First-principles data

orthorhombic Ba<sub>4</sub>Mn<sub>3</sub>O<sub>10</sub> [Cmce] / r2SCAN meta-GGA / formation energy from the elements -2.7 eV atom⁻¹
Ca4HfAs4 [R-3m] / r2SCAN meta-GGA / formation energy from the elements -1.2 eV atom⁻¹
orthorhombic Pt<sub>3</sub>GeSe<sub>5</sub> [Pnma] / r2SCAN+rVV10 / formation energy from the elements -0.4 eV atom⁻¹
monoclinic MgAg<sub>4</sub> [P2<sub>1</sub>/m] / r2SCAN+rVV10 / formation energy from the elements -0.1 eV atom⁻¹